DFT results

1. junction between GaSb and InxGa1−xSb (x = 0.1875) grown on Al0.0625Ga0.9375Sb(001): HSE06 with spin–orbit coupling conduction band offset ΔEc (positive if lower in the first layer) -0.096 eV, valence band offset ΔEv (positive if lower in the second layer) -0.064 eV, calculated energy gap of the first layer 0.585 eV, calculated energy gap of the second layer 0.425 eV
2. junction between Zn0.75Mg0.25S0.125Se0.875 and Ge grown on Ge(110): HSE06 with spin–orbit coupling (remark: this method failed a lab check: barrier for electrons) conduction band offset ΔEc (positive if lower in the first layer) -0.047 eV
3. junction between PbSnxTi1−xO3 (x = 0.75) and SrHfO3 grown on CaHfO3(001): a dielectric-dependent hybrid with spin–orbit coupling (remark: this method failed a lab check: barrier for electrons) conduction band offset ΔEc (positive if lower in the first layer) 1.793 eV
4. junction between InxAl1−xP (x = 0.5) and AlxGa1−xAs (x = 0.6875) grown on GaAs(001): HSE06 with spin–orbit coupling conduction band offset ΔEc (positive if lower in the first layer) 0.148 eV, valence band offset ΔEv (positive if lower in the second layer) -0.393 eV, calculated energy gap of the first layer 2.199 eV, calculated energy gap of the second layer 1.954 eV